Computed values

| Formula | Symmetry | System | Method | Remark | Quadrupole coupling eQVzz/h of ²⁷Al [MHz] | Net spin on the atom (in its Voronoi cell) [electrons] |
|---|---|---|---|---|---|---|
| wurtzite AlN | - | complex formed by a native N interstitial and a substitutional B impurity at the Al site, charge +1, spin 1, about Cs symmetry, nucleus: Al with 4 N at 1.84 to 2.02 Å, 2.02 Å from the atom with the most spin | r2SCAN on HSE06 geometries | the ground state is unsure | 18.3 | 0.020 |
| α-Al2O3 | R-3c | Re on Al's site, charge -1, spin 1/2, about C1 symmetry, nucleus: Al with 6 O at 1.85 to 2.00 Å, 3.55 Å from the atom with the most spin | r2SCAN on HSE06 geometries | - | -5.21 | 0.004 |